Calculated properties

According to DD-RSH-CAM, a Si atom occupying a Mg lattice site (Si_Mg) in orthorhombic MgZnO₂ (space group Pmc2₁) (alloy with an ordered atomic arrangement) (remark: this charge state isn't settled) has a shortest Si–O separation, defect charge +2 of 1.64 Å and a silicon displacement from the lattice site in the +2 charge state of 0.02 Å.